DFT results

DFT-r2SCAN predicts that Ta3B4 (#71) has a net magnetic moment of 0.00 μB per atom. DFT-HSE06 gives CsLaHf2S6 (#12) a theoretical least direct gap of 3.19 eV. r2SCAN+rVV10 gives RbBaAlF6 (#216) a volume of 14.7 Å³ per atom. r2SCAN+rVV10 gives Cs2PdPt2Se4 (Fmmm) a formation energy of -0.83 eV per atom.